First-principles data

reaction of HF with Ge(OH)₃–OGe(OH)₃ (model compound for GeO₂) that cleaves the Ge–O linkage in aqueous solution, with 2 extra explicit water molecules and 1 M etchant, via an associative route by r²SCAN-D4/SMD//B3LYP-D4 (remark: this method missed its lab check; in ωB97M-V/SMD it lies below a neighboring minimum, so is no barrier from that side) => relative Gibbs energy of TS2 (hydrogen transfer, 25 °C, separated reactants as zero) 3.9 kJ mol⁻¹
reaction of Sn(OH)–OSnOH (model compound for SnO) with HF and the H₃O⁺ ion that cleaves the Sn–O linkage in water, via initial addition of the incoming ligand to the metal, 1 M etchant as a preformed complex, 3 added explicit waters by LC-ωPBE-D3(BJ)/SMD//B3LYP-D4 (remark: this method missed its lab check; no saddle was found, so a constrained structure stands in for it; includes the metal's uptake of water; the metal may hold too few waters; forms with a further bridge, which can be much lower, were left out) => free energy of the second transition state (Sn–O bond breaking) relative to the isolated reactants at 25 °C -121.4 kJ mol⁻¹
the aqueous cleavage of the Si-O bond of Si(OH)2-O in the ring Si(OH)2O(SiH2O)4 (a cluster model of SiO2) by HF with HCl, 3 further explicit waters, etchant at 1 mol/L, its parts already together, associative path by ωB97M-V/C-PCM//B3LYP-D4 (remark: this method missed its lab check; in ωB97M-V/SMD it lies below a neighboring minimum, so is no barrier from that side) => relative Gibbs energy of TS2 (hydrogen transfer, 25 °C, separated reactants as zero) 39.3 kJ mol⁻¹
HF₂⁻ attack on a Ge(OH)₃-OGe(OH)₃ cluster representing GeO₂ with Ge–O bond rupture in aqueous medium, 1 explicit waters beyond the reactants, c(etchant) = 1 mol/L, associative by ωB97M-V/C-PCM//B3LYP-D4 (remark: this method missed its lab check; in ωB97M-V/SMD it lies below a neighboring minimum, so is no barrier from that side; with so few waters the separated reactants lie too high, so the etchant seems too reactive) => relative Gibbs energy of TS2 (hydrogen transfer, 25 °C, separated reactants as zero) -2.5 kJ mol⁻¹
aqueous cleavage of the Si-O bond of SiF-O at a bridgehead of the cage Si(OSiH2O)3SiH (a cluster model of SiO2) by HF, with 3 extra explicit water molecules and 1 M etchant, via an associative route by r²SCAN-D4/SMD//B3LYP-D4 (remark: this method missed its lab check; in ωB97M-V/SMD it lies below a neighboring minimum, so is no barrier from that side) => relative Gibbs energy of TS2 (hydrogen transfer, 25 °C, separated reactants as zero) 32.9 kJ mol⁻¹
aqueous-phase reaction of H2O with Ge(GeH₃)(OH)₂-GeH₃ (Ge cluster model) that breaks the Ge-Ge bond, neat H₂O, direct path not via an adduct, 6 added explicit H₂O by PBE0-D3(BJ)/SMD//B3LYP-D4 (remark: this method missed its lab check; in ωB97M-V/SMD it lies below a neighboring minimum, so is no barrier from that side) => relative Gibbs energy of TS2 (hydrogen transfer, 25 °C, separated reactants as zero) 106.6 kJ mol⁻¹
the aqueous cleavage of the Si-N bond of Si(NH2)2(OH)-NHSiH3 (a cluster model of silicon nitride) by HF with acetic acid, 3 further explicit waters, etchant at 1 mol/L, its parts already together, associative path by r²SCAN-D4/SMD//B3LYP-D4 (remark: this method missed its lab check; in ωB97M-V/SMD it lies below a neighboring minimum, so is no barrier from that side) => relative Gibbs energy of TS2 (hydrogen transfer, 25 °C, separated reactants as zero) -66.5 kJ mol⁻¹, fourth transition-state free energy with respect to infinitely separated reactants (hydrogen transfer, 25 °C) -76.3 kJ mol⁻¹
aqueous cleavage of the Ti-N bond of Ti(OOH)(OH)2-NHTi(OH)3 (a cluster model of titanium nitride in peroxide) by HF2⁻, with 3 extra explicit water molecules and 1 M etchant, route where the new group first attaches to the metal by PBE0-D3(BJ)/SMD//B3LYP-D4 (remark: this method missed its lab check; no saddle was found, so a constrained structure stands in for it; a structure keeps a stray imaginary mode; includes the metal's uptake of water; the metal may hold too few waters; forms with a further bridge, which can be much lower, were left out) => free energy of the second transition state (Ti–N bond breaking) relative to the isolated reactants at 25 °C -16.9 kJ mol⁻¹
aqueous cleavage of the Si-B bond of SiH2(OH)-BH3⁻ (a cluster model of boron-doped silicon) by HF2⁻ with NH4⁺, 3 more waters included explicitly, 1 mol dm⁻³ etchant with its components already associated, proceeds directly with no adduct by PBE0-D3(BJ)/SMD//B3LYP-D4 (remark: this method missed its lab check; no saddle was found, so a constrained structure stands in for it) => relative free energy of the second TS (reference: separated reactants), Si–F bond forming as the Si–B bond breaks, 25 °C 53.2 kJ mol⁻¹
aqueous PAA oxidation of the Si-C bond of SiF₃-CH₂SiH₃, cluster model of SiC or SiCO, stepwise oxidative pathway, 1 M etchant, 3 added explicit waters by ωB97M-V/C-PCM//B3LYP-D4 (remark: this method missed its lab check; probably too high, as this functional overestimates saddles with a long O-O bond) => Gibbs energy of the second transition state relative to the separated reactants (C-O forms, Si-C breaks and O-O breaks, 25 °C) 147.2 kJ/mol
the aqueous cleavage of the Ge-O bond of Ge(OH)-OGeOH (a cluster model of GeO) by H3PO4, 3 further explicit waters, etchant at 1 mol/L, associative path by r²SCAN-D4/SMD//B3LYP-D4 (remark: this method missed its lab check; in ωB97M-V/SMD it lies below a neighboring minimum, so is no barrier from that side) => relative Gibbs energy of TS2 (hydrogen transfer, 25 °C, separated reactants as zero) -32.6 kJ mol⁻¹
the aqueous cleavage of the In-P bond of In(OH)2(H2O)-PH2 (a cluster model of InP) by acid hydrolysis with H3O⁺, no further explicit waters, etchant at 1 mol/L, hydrolysis by LC-ωPBE-D3(BJ)/SMD//B3LYP-D4 (remark: this method missed its lab check; in ωB97M-V/SMD it lies below a neighboring minimum, so is no barrier from that side; includes the metal's uptake of water; the metal may hold too few waters; with so few waters the separated reactants lie too high, so the etchant seems too reactive) => free energy of the second transition state (In–P bond breaking) relative to the isolated reactants at 25 °C -31.8 kJ mol⁻¹
reaction of HF with TaO(OH)₂–OTaO(OH)₂ (model compound for Ta₂O₅) that cleaves the Ta–O linkage in aqueous solution, with 2 extra explicit water molecules and 1 M etchant, route where the new group first attaches to the metal by PBE0-D3(BJ)/SMD//B3LYP-D4 (remark: this method missed its lab check; the vibrations don't confirm a saddle; includes the metal's uptake of water; the metal may hold too few waters; forms with a further bridge, which can be much lower, were left out) => free energy of the second transition state (Ta–O bond breaking) relative to the isolated reactants at 25 °C -15.8 kJ mol⁻¹
reaction of F⁻ with the Si(SiH₃)₃–Cl cluster model of halogen-etched Si that breaks the Si–Cl bond in water, with 2 extra explicit water molecules and 1 M etchant, via an associative route by PBE0-D3(BJ)/SMD//B3LYP-D4 (remark: this method missed its lab check; no saddle was found, so a constrained structure stands in for it) => free energy of the second transition state (Si–Cl bond breaking) relative to the isolated reactants at 25 °C -25.3 kJ mol⁻¹
aqueous cleavage of the Si-N bond of Si(SiH3)3-NHSiH3 (a cluster model of silicon-rich nitride) by HF with H3O⁺, 3 extra explicit H2O, [preassociated etchant] = 1 M, associative mechanism by ωB97M-V/SMD//B3LYP-D4 (remark: this method missed its lab check; no saddle was found, so a constrained structure stands in for it) => free energy of the second transition state (Si–N bond breaking) relative to the isolated reactants at 25 °C 3.3 kJ mol⁻¹
the aqueous cleavage of the Ge-Si bond of GeH2(SiH3)-SiH3 (a cluster model of SiGe) by water, 4 further explicit waters, in pure water, direct path with no adduct by LC-ωPBE-D3(BJ)/SMD//B3LYP-D4 (remark: this method missed its lab check; in ωB97M-V/SMD it lies below a neighboring minimum, so is no barrier from that side) => Gibbs free energy of TS2 (Ge–O bond cleavage with H transfer) relative to the separated reactants at 25 °C 185.6 kJ mol⁻¹
reaction of H₃PO₄ with ScCl₂(H₂O)–OSc(OH)₂(H₂O) (model compound for Sc₂O₃) that cleaves the Sc–O linkage in aqueous solution, with 3 extra explicit water molecules and 1 M etchant, route where the new group first attaches to the metal by LC-ωPBE-D3(BJ)/SMD//B3LYP-D4 (remark: this method missed its lab check; in ωB97M-V/SMD it lies below a neighboring minimum, so is no barrier from that side; includes the metal's uptake of water; the metal may hold too few waters; forms with a further bridge, which can be much lower, were left out) => relative Gibbs energy of TS2 (hydrogen transfer, 25 °C, separated reactants as zero) -129.3 kJ mol⁻¹
the aqueous oxidation of the Ge-Si bond of Ge(OH)3-SiH3 (a cluster model of SiGe) by H2O2 with NH3, 3 further explicit waters, etchant at 1 mol/L, its parts already together, multistep oxidation by PBE0-D3(BJ)/SMD//B3LYP-D4 (remark: this method missed its lab check; no saddle was found, so a constrained structure stands in for it) => free energy of the second transition state (Ge–Si bond breaking) relative to the isolated reactants at 25 °C 29.3 kJ mol⁻¹